{"compound": "CoPtNi2Si4", "space_group": "I4mm", "system": "(001) plane strained biaxially by -2.4%", "method": "hybrid DFT (HSE06)", "computed E_gap [eV]": 0.0}